Calculated properties

compound	symmetry	case	method	remark	result
CaTi2Ga4	I4/mmm, no. 139	-	AM05	doubtful: the average over energy may be far from the value at the Fermi level itself, and can even change the other way	density of states within about 0.2 eV of the Fermi level 0.774 states/eV per atom
TaZnAg	P4/nmm	-	HSE12	-	density of states within about 0.2 eV of the Fermi level 0.391 states/eV per atom
MnSn	P213	-	LDA	-	density of states within about 0.2 eV of the Fermi level 0.960 states/eV per atom; spin polarisation near the Fermi level -45.69 %; largest spin moment on one atom 3.585 μB
BaPtBiO6	P312	-1% uniaxial strain along [11-20]	r²SCAN	-	density of states within about 0.2 eV of the Fermi level 0.872 states/eV per atom; energy relative to the unstrained cell 0.448 meV/atom; uniaxial stress, positive in tension -0.853 GPa
Sn2CuIn	P4/mmm, no. 123	-	LDA	-	density of states within about 0.2 eV of the Fermi level 0.406 states/eV per atom
HfTiRu2	Fm-3m, no. 225	biaxial ε∥ = +2.4%, (001) plane	HSE	-	density of states within about 0.2 eV of the Fermi level 0.162 states/eV per atom; mean Fermi velocity 4.840 10⁵ m/s; energy relative to the unstrained cell 26.38 meV/atom; mean in-plane stress, positive in tension 10.99 GPa
NaCl-type InSe	-	-	GGA-PBEsol	-	density of states within about 0.2 eV of the Fermi level 0.485 states/eV per atom; mean Fermi velocity 8.740 10⁵ m/s
MgHf3N	Pm-3m, no. 221	-	GGA-PBEsol	-	density of states within about 0.2 eV of the Fermi level 0.506 states/eV per atom; shear modulus (Hill average) 74.51 GPa; Young's modulus (Hill average) 191.1 GPa; elastic constant C11 249.3 GPa; elastic constant C12 94.81 GPa; elastic constant C44 72.73 GPa
RbTcF6	Fm-3m, no. 225	biaxial ε∥ = +2%, (110) plane	BEEF-vdW	doubtful: the average over energy may be far from the value at the Fermi level itself, and can even change the other way	density of states within about 0.2 eV of the Fermi level 2.076 states/eV per atom
Pt3GeSi2	C222	-	GGA-PBEsol	-	density of states within about 0.2 eV of the Fermi level 0.402 states/eV per atom; Drude plasma energy (mean over directions) 6.187 eV; resistivity times mean free path, ρλ (mean over directions) 10.44 10⁻¹⁶ Ω m²
MnPt8	I4/mmm	-	GGA-PBEsol	-	density of states within about 0.2 eV of the Fermi level 1.208 states/eV per atom; spin polarisation near the Fermi level 27.91 %; shear modulus (Hill average) 86.67 GPa; Young's modulus (Hill average) 234.8 GPa; elastic constant C11 398.6 GPa; elastic constant C12 182.7 GPa
V2WMo	Fm-3m, no. 225	-	SCAN	-	density of states within about 0.2 eV of the Fermi level 0.738 states/eV per atom; mean Fermi velocity 6.094 10⁵ m/s
KIrS2	R-3m, no. 166	-	r²SCAN	-	density of states within about 0.2 eV of the Fermi level 0.183 states/eV per atom; mean Fermi velocity 2.103 10⁵ m/s
TaGe	I41md, no. 109	-	PBEsol+SOC	-	density of states within about 0.2 eV of the Fermi level 0.829 states/eV per atom; mean Fermi velocity 2.257 10⁵ m/s
Rb2NaCaF6	Fm-3m, no. 225	-	SCAN+rVV10	doubtful: a missing or small moment may come from starting with too little spin, or none	density of states within about 0.2 eV of the Fermi level 1.983 states/eV per atom
Ti2TaMo3	P2/m, no. 10	-	LDA	-	density of states within about 0.2 eV of the Fermi level 1.141 states/eV per atom
hcp Hf	-	biaxial ε∥ = +0.5%, (10-10) plane	optB88-vdW	-	density of states within about 0.2 eV of the Fermi level 0.830 states/eV per atom; mean Fermi velocity 3.856 10⁵ m/s; energy relative to the unstrained cell 0.753 meV/atom; mean in-plane stress, positive in tension 1.113 GPa
cubic Laves phase ZrNi2	-	-	LDA	-	density of states within about 0.2 eV of the Fermi level 1.062 states/eV per atom
Sc3BC3	P4/mmm, no. 123	-	r²SCAN	-	density of states within about 0.2 eV of the Fermi level 0.262 states/eV per atom
Ti6In2C	P4/mmm	-	r²SCAN	-	density of states within about 0.2 eV of the Fermi level 1.067 states/eV per atom
Cs2MnI5Br	I4mm	-	LDA	-	density of states within about 0.2 eV of the Fermi level 0.249 states/eV per atom; spin polarisation near the Fermi level 27.63 %; largest spin moment on one atom 3.189 μB
InGeSb	P63mc, no. 186	constrained to the InSnSb lattice	GGA-PBEsol	-	density of states within about 0.2 eV of the Fermi level 0.406 states/eV per atom
ScIr3	Pm-3m	on the lattice of VIr3	r²SCAN	-	density of states within about 0.2 eV of the Fermi level 0.898 states/eV per atom; mean Fermi velocity 4.483 10⁵ m/s
MnIrCoPb	F-43m, no. 216	at a pressure of 12 GPa	HSE	-	density of states within about 0.2 eV of the Fermi level 0.307 states/eV per atom; spin polarisation near the Fermi level 8.82 %; largest spin moment on one atom 4.072 μB